Crystal; Case; Method; Remark; Result
silicon monovacancy near the interface of Si2N2O with the (001) face of silicon; 0.9 Å into the Si from interface 2, at a site bonded to 1 N + 1 O + 2 Si; r²SCAN; "one site in one model; its rebonding leaves an atom further out short of a bond; a broken-symmetry spin state; the same calculation in HSE06 missed its lab check"; effective correlation energy U (charge +1) 0.23 eV
periclase (MgO); nitrogen–boron complex (N_O–B_Mg), charge +1, spin 1/2, about Cs symmetry, nucleus: B with 2 O at 1.41 Å, 1 N at 1.44 Å and 3 Mg at 2.43 to 2.47 Å, part of the defect, 1.44 Å from the atom with the most spin; r2SCAN on HSE06 geometries; "this charge is never the stable one; in a test radical the isotropic part was over 25% off the all-electron value"; "isotropic ¹¹B hyperfine coupling a -31.0 MHz; axial ¹¹B hyperfine coupling b (A∥ = a + 2b) 3.60 MHz"
aqueous HF attack on the Sn-O bond joining Sn(OH)3 and OZn(OH)(H2O)2 in a cluster model of an In/Ga/Zn/Sn oxide like IGZO or ITO; 3 added explicit waters, c(etchant) = 1 mol/L, via initial addition of the new group to the metal; ωB97M-V/SMD//B3LYP-D4; "this method missed its lab check; the metal has fewer neighbors than in many solids, so may react far more easily than its film; the metal may hold too few waters; ωB97M-V's barriers on metals are below measured ones; forms with a further bridge, which can be much lower, were left out"; "gas-phase electronic part of the Gibbs energy barrier at 25 °C 12.4 kJ/mol; continuum solvation part of the Gibbs energy barrier at 25 °C 49.5 kJ/mol; zero-point part of the Gibbs energy barrier at 25 °C 0.9 kJ/mol; thermal enthalpy part of the Gibbs energy barrier at 25 °C -1.1 kJ/mol; entropic (-TΔS) part of the Gibbs energy barrier at 25 °C 0.2 kJ/mol"
amorphous multicomponent oxide with In, Ga and Zn cations in a mole ratio of 2:1:1; "In atom (with a share of the trapped electrons; neighbours O at 2.19, 2.22, 2.23 and 2.27 Å; H at 2.06 Å; nearest metal In at 2.79 Å; 1.83 Å from the defect) at an O vacancy holding one H (charge -1; as H on metal; the missing O was bonded to 3 In and 1 Zn; nearest metals In at 1.8 Å, In at 2.1 Å, Zn at 2.2 Å, In at 2.3 Å and Ga at 3.2 Å)"; r²SCAN; "such values missed their lab check, which had only other elements; a learned potential made the glass; it may ionize in a larger cell; metals trap two of the electrons, and in HSE06 such forms are almost never as stable as charge +1"; "quadrupole coupling C_Q of ¹¹⁵In -263 MHz; field-gradient asymmetry η 0.43"